DFT results

| Crystal | Case | Functional | Remark | Result |
|---|---|---|---|---|
| gaseous TiF4(OMe2) | name: (dimethyl ether)tetrafluorotitanium | r2SCAN-D4//ωB97X-D3(BJ) | not checked against measurements | IP_vert 11.04 eV; adiabatic ionisation potential (AIP) for forming the cation as weakly bound fragments 9.89 eV; vertical electron affinity 0.30 eV; adiabatic electron affinity 0.74 eV; vertical detachment energy of the anion 1.59 eV |
| gaseous ZrCl3(SMe) | name: trichloro(methanethiolato)zirconium | B2GP-PLYP-D3(BJ)//ωB97X-D3(BJ) | not checked against measurements | IP_vert 9.78 eV; adiabatic ionisation energy 9.19 eV; vertical electron affinity 0.85 eV; adiabatic electron affinity 1.40 eV; vertical detachment energy of the anion 1.83 eV |
| gaseous RuI3 | name: ruthenium triiodide | CCSD(T)//ωB97X-D3(BJ) | not checked against measurements | IP_vert 8.35 eV; adiabatic electron affinity 3.75 eV |
| gaseous Zn(OH)2 | name: dihydroxozinc | PBE0-D3(BJ)//ωB97X-D3(BJ) | not checked against measurements | IP_vert 10.78 eV; adiabatic ionisation energy 10.57 eV; adiabatic electron affinity 0.25 eV; vertical detachment energy of the anion 1.42 eV |
| gaseous NbMe3 | name: trimethylniobium | r2SCAN-D4//ωB97X-D3(BJ) | not checked against measurements | IP_vert 6.85 eV; adiabatic ionisation energy 6.28 eV; vertical electron affinity 0.43 eV; adiabatic electron affinity 0.74 eV; vertical detachment energy of the anion 0.97 eV |
| gaseous WClBr2 | name: dibromochlorotungsten | r2SCAN-D4//ωB97X-D3(BJ) | not checked against measurements | IP_vert 8.04 eV; vertical electron affinity 1.49 eV; adiabatic electron affinity 1.89 eV; vertical detachment energy of the anion 2.53 eV |
| gaseous HfBr(NMe2)3 | name: bromotris(dimethylamido)hafnium | PBE0-D3(BJ)//ωB97X-D3(BJ) | not checked against measurements | IP_vert 7.84 eV; adiabatic ionisation energy 7.28 eV |
| gaseous RhBr(CO)2 | name: bromodicarbonylrhodium | B2GP-PLYP-D3(BJ)//ωB97X-D3(BJ) | not checked against measurements | IP_vert 9.58 eV; adiabatic ionisation energy 9.42 eV; vertical electron affinity 2.00 eV; adiabatic electron affinity 2.50 eV; vertical detachment energy of the anion 3.03 eV |
| gaseous Ni(MeCp)H | name: hydrido(methylcyclopentadienyl)nickel | r2SCAN-D4//ωB97X-D3(BJ) | not checked against measurements | IP_vert 7.78 eV; adiabatic ionisation energy 7.37 eV; vertical detachment energy of the anion 1.38 eV |
| gaseous AlHMe | name: hydrido(methyl)aluminium | B2GP-PLYP-D3(BJ)//ωB97X-D3(BJ) | not checked against measurements | IP_vert 7.38 eV; vertical electron affinity 0.50 eV; adiabatic electron affinity 0.81 eV; vertical detachment energy of the anion 1.08 eV |
| gaseous InHMeCl | name: chlorohydrido(methyl)indium | B2GP-PLYP-D3(BJ)//ωB97X-D3(BJ) | not checked against measurements | IP_vert 10.15 eV; adiabatic ionisation energy 9.26 eV; vertical electron affinity 0.12 eV; adiabatic electron affinity 0.89 eV; vertical detachment energy of the anion 1.81 eV |
| gaseous SnH2Me | name: dihydrido(methyl)tin | CCSD(T)//ωB97X-D3(BJ) | not checked against measurements | IP_vert 7.91 eV; adiabatic ionisation energy 7.13 eV; vertical electron affinity 1.13 eV; adiabatic electron affinity 1.74 eV; vertical detachment energy of the anion 2.17 eV |
| gaseous TiMe4 | name: tetramethyltitanium | r2SCAN-D4//ωB97X-D3(BJ) | not checked against measurements | IP_vert 9.01 eV; AIE (cation rearranges) 7.27 eV; vertical electron affinity 0.04 eV; adiabatic electron affinity 0.40 eV; vertical detachment energy of the anion 0.71 eV |
| gaseous ZrCl3I | name: trichloroiodozirconium | PBE0-D3(BJ)//ωB97X-D3(BJ) | - | IP_vert 10.10 eV |
| gaseous Mo(C2H4)(CO) | name: carbonyl(ethylene)molybdenum | ωB97M-V//ωB97X-D3(BJ) | not checked against measurements; a ground state's spin is unsure | IP_vert 6.79 eV; adiabatic ionisation energy 6.26 eV; vertical electron affinity 0.61 eV; adiabatic electron affinity 0.71 eV; vertical detachment energy of the anion 0.87 eV |
| gaseous YHCl2 | name: dichlorohydridoyttrium | CCSD(T)//ωB97X-D3(BJ) | not checked against measurements | IP_vert 10.18 eV; adiabatic ionisation energy 9.49 eV; vertical electron affinity 1.12 eV; adiabatic electron affinity 1.32 eV; vertical detachment energy of the anion 1.47 eV |
| gaseous Sb(OH) | name: hydroxoantimony | ωB97M-V//ωB97X-D3(BJ) | not checked against measurements | IP_vert 8.05 eV; adiabatic ionisation energy 7.93 eV; vertical electron affinity 0.98 eV; adiabatic electron affinity 1.09 eV; vertical detachment energy of the anion 1.15 eV |
| gaseous RhBr(CO)3 | name: bromotricarbonylrhodium | ωB97M-V//ωB97X-D3(BJ) | not checked against measurements | IP_vert 9.12 eV; adiabatic ionisation energy 8.85 eV; vertical electron affinity 1.05 eV; adiabatic electron affinity 1.52 eV; vertical detachment energy of the anion 2.48 eV |
| gaseous WOF4 | name: tetrafluorooxotungsten | CCSD(T)//ωB97X-D3(BJ) | not checked against measurements | IP_vert 14.36 eV; adiabatic ionisation energy 13.08 eV; vertical electron affinity 1.87 eV; adiabatic electron affinity 2.42 eV; vertical detachment energy of the anion 2.99 eV |
| gaseous NMe2Pr | name: N,N-dimethylpropylamine | ωB97M-V//ωB97X-D3(BJ) | - | IP_vert 8.28 eV; adiabatic ionisation energy 7.54 eV |
| gaseous Fe(CO)3(SMe2) | name: tricarbonyl(dimethyl sulfide)iron | r2SCAN-D4//ωB97X-D3(BJ) | not checked against measurements; a ground state's spin is unsure | IP_vert 7.41 eV; adiabatic ionisation energy 6.83 eV; vertical electron affinity 0.99 eV; adiabatic electron affinity 1.65 eV |
| gaseous FeCl(CO)2 | name: dicarbonylchloroiron | B2GP-PLYP-D3(BJ)//ωB97X-D3(BJ) | not checked against measurements; a ground state's spin is unsure; spin-contaminated | IP_vert 8.15 eV; adiabatic ionisation energy 7.69 eV; vertical electron affinity 1.45 eV; adiabatic electron affinity 1.92 eV |
| gaseous InI | name: indium monoiodide | B2GP-PLYP-D3(BJ)//ωB97X-D3(BJ) | not checked against measurements | IP_vert 8.69 eV; adiabatic electron affinity 0.62 eV |
| gaseous Nb(NtBu)Br2 | name: dibromo(tert-butylimido)niobium | ωB97M-V//ωB97X-D3(BJ) | not checked against measurements | IP_vert 7.96 eV; adiabatic ionisation energy 7.59 eV; adiabatic electron affinity 1.86 eV; vertical detachment energy of the anion 2.07 eV |